First-principles data

PBEsol on HSE06 geometries predicts that Au<sub>Si</sub>–Na<sub>i</sub> in diamond cubic Si (charge -1, spin 1/2, about C1 symmetry, nucleus: Na with 9 Si at 2.52 to 2.78 Å and 1 Au at 2.57 Å, part of the defect, 2.77 Å from the atom with the most spin) has a ²³Na quadrupolar coupling constant C<sub>Q</sub> of -2.99 MHz and a net spin within the atom's Voronoi cell of 0.013 electrons. DD-PBE0 on HSE06 geometries gives a Na<sub>In</sub> center in zincblende InP (No. 216) (charge -1, spin 1/2, about C3v symmetry, nucleus: Na with 4 P at 2.66 to 2.79 Å, part of the defect, 2.79 Å from the atom with the most spin) a ²³Na quadrupolar coupling constant C<sub>Q</sub> of 2.34 MHz and a net spin within the atom's Voronoi cell of 0.049 electrons.